DFT results

r2SCAN gives neutral antisite Au on the Ir sublattice in Zn3AuIr2 in Cmmm (supercell size: 24 atoms) (remark: doubtful: the result may have an error that comes from the set-up or the analysis) a mean radial displacement of the defect's first coordination shell (positive outward) of 0.024 angstrom.
r2SCAN predicts that a neutral Mg vacancy (next to 2 Ag, 8 Ca and 4 Mg) in Ca3Mg2Ag in C2/m (36-atom cell) has a mean radial displacement of the defect's first coordination shell (positive outward) of 0.026 angstrom and a largest host-atom relaxation distance of 0.183 angstrom.
r2SCAN gives a neutral Cr vacancy in Y2CrAgC in P4/mmm (30-atom cell) a mean radial displacement of the defect's first coordination shell (positive outward) of 0.138 angstrom and a largest host-atom relaxation distance of 0.138 angstrom.
r2SCAN predicts that a neutral vacancy on the N sublattice (site 3 of 3) in Al3In2N5 in I-4m2 (supercell size: 50 atoms) has a mean radial displacement of the defect's first coordination shell (positive outward) of 0.025 angstrom and a largest host-atom relaxation distance of 0.259 angstrom.